Computed values

When an O(i)⁰ center in La6RhZn2 (space group P-62m, No. 189) (supercell size: 27 atoms, reference: pure elements) is calculated with SCAN+rVV10 (remark: doubtful: it includes the strain energy of another functional's geometry), the formation energy is -5.58 eV. We ran DFT (r2SCAN) on the CaNi4Si2(101) surface (space group I4/mcm, No. 140) (12.7 Å slab) and found that its density of states within about 0.2 eV of the Fermi level is 0.550 states/eV per atom. We ran SevenNet-0 (machine-learned potential) on AgCu5Zn4 (space group P4/mmm, No. 123) and found that its formation energy is -0.05 eV per atom. When a Br(Te) center (next to 1 Pd, 2 Pt and 1 Se) in PtPdTe2Se2 (space group Pc, No. 7) (on 1 of 8 sublattice sites) is calculated with rev-vdW-DF2 (remark: doubtful: it includes the strain energy of another functional's geometry), the substitution energy is -0.01 eV. We ran DFT (r2SCAN) on the (100) surface of TaNbC2 (space group P4/nmm) (9.4 Å film) and found that its work function is 3.85 eV. When an I(Se) center in Ge2S3Se (space group Cm, No. 8) (on 1 of 6 sublattice sites) is calculated with HSE06+D3(BJ) (remark: doubtful: it includes the strain energy of another functional's geometry), the substitution energy is 0.85 eV. When a H(i)⁰ center in Al4GeSiO10 (space group Amm2, No. 38) (supercell size: 48 atoms, reference: pure elements) is calculated with DFT (r2SCAN), the formation energy is 2.82 eV. We ran r²SCAN+D3(BJ)-ATM on Sr2MgZn (space group Fm-3m) and found that its formation energy is -0.06 eV per atom.